Simulation summary

| formula | symmetry | case | functional | remark | result |
|---|---|---|---|---|---|
| amorphous Ta2O5 film with TiN(001) top and bottom electrodes and 5.2 × 10¹⁴ cm⁻² of extra oxygen | - | Ta atom (bonded to 1 N at 1.88 Å and 4 O at 1.90 to 2.04 Å; bonded to the added N; 3.8 Å into the amorphous Ta2O5 from the electrode's outer plane) at N on O's site (2.0 Å into the amorphous Ta2O5 from the electrode's outer plane) in a stack | DFT-r2SCAN | one small model of the interface | ground-state net Bader charge on the tantalum atom 2.91 e; occupancy gain of the atom carrying the core hole (states within about ±1 eV of EF) 0.28 |
| the gas-phase protolysis ScCp2Cl + HCOOH → Sc(HCOO)CpCl + CpH | - | - | ωB97X-D3(BJ) | - | Δ‡S at 298 K and 1 bar (singlet PES, referenced to separated reactants) -191.2 J/(mol K); change in zero-point energy on going from the free reactants to the singlet transition state -8.0 kJ mol⁻¹ |
| uncovered (0001) face of ruthenium | - | band of the symmetric Mo-Cl stretch of Cl bonded to Mo and Ru (one mode per cell) at the reacting site after the step MoCl3* → MoCl2* + Cl* (earlier: MoCl5 dissociates at its bond to Cl, then the fragment gives Cl to the face), lateral cell size 1.0 nm² | DFT-PBEsol | such values missed their lab check in r2SCAN+rVV10; other bonds also changed, which the equation doesn't show; the product may have lower forms | harmonic vibrational frequency 305 1/cm |
| hexagonal La2O3, clean (0001) surface | - | ordered monolayer of the phosphonic acid C12H27O3P (R-PO(OH)2 → RPO3H* + H*, R = dodecyl, H* on a surface anion), 4.99 molecules/nm², 2 per cell | rev-vdW-DF2 | this kind of calculation missed its lab check; such changes were mostly too negative; protons moved, so the layer isn't quite the equation's product; includes a rearrangement of the surface | ΔΦ (vacuum level shift, no band bending) -0.19 eV |
| reaction SiH3N(CH3)2* → N(CH3)2* + SiH3* on Si-terminated NiSi2(111) precovered with 5.2 CH2CHCH2 per nm² | - | simulation cell of 1.15 nm² in the surface plane | harmonic transition-state theory on r²SCAN+rVV10//rev-vdW-DF2 | the same calculation in rev-vdW-DF2 missed its lab check on clean surfaces' barriers; the surface itself rearranges; the layer has a lower arrangement that the search missed; the barrier may be too high, as the path starts above the reactants' lowest state; the search may have missed a lower arrangement of the layer; the path may rise further; only an estimate, as no saddle converged; may be too fast, as any rise to the separated fragments isn't counted | decadic logarithm of the forward rate coefficient in s⁻¹ at 200 °C -16.9; decadic logarithm of the forward rate coefficient in s⁻¹ at 300 °C -12.2; decadic logarithm of the forward rate coefficient in s⁻¹ at 400 °C -8.9 |
| CaO | Fm-3m | brittle cleavage parallel to the (110) crystallographic plane, cleaved with a step, in-plane cell dimensions 4.79 × 6.78 Å | DFT-r2SCAN | not checked against measurements | relaxed cleavage energy (sum over both faces, most stable structure found in r2SCAN) 2.53 J m⁻² |
| amorphous ternary oxide containing indium and zinc in a mole ratio of 1 to 1 | - | O atom (bonded to 3 In and 1 Zn; 2.98 Å from the defect) at interstitial H (charge -1; as H on metal; nearest metals Zn at 1.6 Å, In at 2.0 Å, In at 2.7 Å, Zn at 2.7 Å and Zn at 2.8 Å) | HSE06 on r²SCAN geometries | such values missed their lab check; a learned potential made the glass; usually not the lowest form at this charge; includes a lasting rearrangement of the glass | ¹⁷O QCC (C_Q) -2.33 MHz |
| Si–Sn bond oxidation in SiH2(OH)-SnH3 (SiGeSn model cluster) by aqueous HO2⁻ | - | explicit solvation by 3 extra waters, 1 molar etchant, oxidation in more than one elementary step | DLPNO-CCSD(T)/CBS//B3LYP-D4 plus ωB97M-V/SMD solvation | this method missed its lab check | Gibbs free energy change for forming the intermediate adduct from the separated reactants at 25 °C -13.9 kJ mol⁻¹; relative free energy ΔG of transition state 2 (H transfer accompanying Sn–O formation and rupture of Si–Sn and O–O) at 25 °C with the separated reactants taken as zero -1.7 kJ mol⁻¹ |
| formation of RuO3(OH)F from RuO4 and HF via gas-phase addition | - | - | ωB97M-V//ωB97X-D3(BJ) | not checked against measurements | enthalpic barrier at 298 K from infinitely separated reactants along the singlet reaction path 102.0 kJ mol⁻¹ |
| o-HfO2 | Pca21 | H interstitial next to a Ti substitutional on Hf (H_{i}–Ti_{Hf}), charge 0, spin 1/2, about C1 symmetry, nucleus: O with 1 Ti at 2.09 Å and 3 Hf at 2.11 to 2.21 Å, 2.09 Å from the atom with the most spin | r²SCAN on HSE06 geometries | the electron may be partly the host's own; in a test radical the isotropic part was over 25% off the all-electron value | isotropic ¹⁷O hyperfine constant A_iso 1.73 MHz; ¹⁷O anisotropic hfi parameter (A∥ − a)/2 -1.74 MHz |
| HfSiO4 | I41/amd | Si on Hf's site next to a vacancy of Hf, charge 0, spin 1, about C1 symmetry, nucleus: Hf with 8 O at 1.99 to 2.37 Å, 2.37 Å from the atom with the most spin | PBEsol on HSE06 geometries | the isotropic part lacks core polarization | A_iso(¹⁷⁷Hf) -5.90 MHz; ¹⁷⁷Hf anisotropic hyperfine parameter b (A∥ = a + 2b) -0.26 MHz |
| one nitrogen atom introduced into the amorphous W4N structure | - | in one cell, at the highest saddle of the easiest endless path, with nearby atoms W 1.97, W 1.98, W 2.11, W 2.12 Å away, without zero-point energy | PBEsol on rescaled r²SCAN geometries | not checked against measurements; exchange with the host's own atoms wasn't searched, and may be easier; for H in metallic glasses such barriers are mostly above the measured ones; a learned potential made the glass | per-atom permeation barrier relative to gaseous N2 0.45 eV; Ea,diff 2.33 eV |